- MnIr2Co in I-4m2, (100) surface, 5.5 Å film: r2SCAN meta-GGA (remark: doubtful: it includes the strain energy of another functional's geometry) surface energy σ 2.46 J/m2
- (112̄0)-oriented Cd₂Gd surface in No. 191, 7.4-Å-thick slab: SevenNet-0 (machine-learned potential) surface energy σ 0.63 J/m2